Computed values

Within r²SCAN+D4, As5Te7I in Cm, No. 8 is found to have a formation energy per atom of 0.00 eV/atom.

Within r²SCAN, RaSr3 in Pm-3m, No. 221 is found to have a formation energy per atom of 0.03 eV/atom.